cubic Mn<sub>3</sub>AlC [Pm-3m, cubic]
functional: DFT (r2SCAN)
volume: 12.4 Å³/atom